First-principles data

formula & space group & measured & functional & remark & formation energy per atom [eV atom⁻¹] \\
\hline
BiTaC$_2$ & P3m1 & - & PBE+D3(BJ) & - & 0.76 \\
Pb$_2$SbCl & P4/mmm & - & GGA-PBE & - & -0.33 \\
AlC$_6$ & P6/mmm & - & optB88-vdW & doubtful: it includes the strain energy of another functional's geometry & 0.34 \\
Mn$_2$Co$_4$SiSb & R$\bar{3}$m & - & PET-OMat-S (machine-learned potential) & - & -0.25 \\
Mo$_6$TlSe$_8$ & R$\bar{3}$ & - & r²SCAN & - & -0.60 \\
Zr3TaTi4Si8 & Pmm2 & - & GGA-PBE & - & -0.48 \\
In$_2$ClBr & R$\bar{3}$m & - & PET-OMat-S (machine-learned potential) & - & -0.87 \\
NbPtSSe$_3$ & P3m1 & - & PBE+D3(BJ) & - & -0.62 \\
NaMgAs & P4/nmm & - & GGA-PBEsol & - & -0.62 \\
Zn$_5$S$_3$SeTe & Imm2 & - & r²SCAN & - & -0.84 \\
InGaTe$_2$ & P6$_3$mc & - & PBE+D3 & doubtful: it includes the strain energy of another functional's geometry & -0.32 \\
Sb2Ga3AlP6 & P1 & - & PBE+D3 & doubtful: it includes the strain energy of another functional's geometry & -0.19 \\
TiCoSi & Pnma & - & MACE-MPA-0 (machine-learned potential) & - & -0.85 \\
δ-tungsten mononitride & P$\bar{6}$m2 & formation enthalpy = -24.5 kJ/mol (δ, WC-type, 298 K) & optB88-vdW & - & -0.29 \\
ZnHg$_3$Se$_4$ & P$\bar{4}$3m & - & GGA-PBEsol & - & -0.31 \\
Nb6WC2N5 & P3m1 & - & revTPSS & doubtful: it includes the strain energy of another functional's geometry & -0.86 \\
EuFe$_2$PAs & I4mm & - & GGA-PBE & - & -0.77 \\
Dy$_5$Ni$_2$Bi & I4/mcm & - & GGA-PBE & - & -0.47 \\
ZrMoN$_2$ & P$\bar{3}$m1 & - & PBEsol+SOC & - & -1.05 \\
Hf$_2$ZrV$_2$S$_{10}$ & R3m & - & GGA-PBE & doubtful: it includes the strain energy of another functional's geometry & -1.03 \\
InAuSb$_2$ & R3m & - & GGA-PBE & - & 0.05 \\
InAlBi$_2$ & R$\bar{3}$m & - & PET-OMAD-S (machine-learned potential) & - & 0.11 \\
Mg5Zn2O7 & Immm & - & r²SCAN & - & -2.62 \\
Hg2SSe & Cm & - & GGA-PBE & - & -0.16 \\
ZrTi$_2$MoN$_4$ & R3m & - & GGA-PBE & - & -1.31 \\
CrTiSiN & R3m & - & GGA-PBEsol & - & -0.84 \\
ZrTiC$_2$ & P4/mmm & - & GGA-PBE & - & -0.83 \\
TiReS2Se2 & R3m & - & PBE+D3(BJ) & - & -0.72 \\
NiZnInSn & P3m1 & - & GGA-PBE & - & -0.11 \\
Sr$_2$HfZrO$_6$ & Pmma & - & GGA-PBEsol & - & -3.46 \\
HfV$_2$N$_3$ & P$\bar{3}$m1 & - & SevenNet-l3i5 (machine-learned potential) & - & -1.32 \\
AgTlSTe & P1 & - & PET-OMat-S (machine-learned potential) & - & -0.13 \\